With r²SCAN, we obtain for C5FeSe5 (C2/c) a calculated band gap of 1.71 eV. With r²SCAN, we obtain for SrTaNO2 (Ima2) (-4.5% biaxial strain in the (001) plane) a calculated band gap of 1.21 eV. When unstrained SrTaNO2 (perovskite, I4/mcm) is measured, the optical gap is 2.1 eV (powder, from absorption onset wavelength, diffuse reflectance). With v2-sregTM, we obtain for CaAu4In2Sn (R-3m) a calculated band gap of 0.00 eV. With M06-SX, we obtain for Sc4ZrCd5 (P4/mmm) a calculated band gap of 0.00 eV. With HSE06, we obtain for NiAs-type AuSn (+1% biaxial strain in the (0001) plane) a calculated band gap of 0.00 eV. When unstrained AuSn (B8_1, P63/mmc) is measured, the band gap is 0 eV (a metal, no gap). With r²SCAN, we obtain for Cd3Mg3S2Se4 (P3m1) a calculated band gap of 1.79 eV. Calculations on HfW2VO8 (C222) (on the lattice of HfTi2VO8) with SCAN yield a calculated band gap of 0.00 eV. Calculations on RbMgAs (P4/nmm) (on the lattice of RbMgSb) with r²SCAN yield a calculated band gap of 1.02 eV.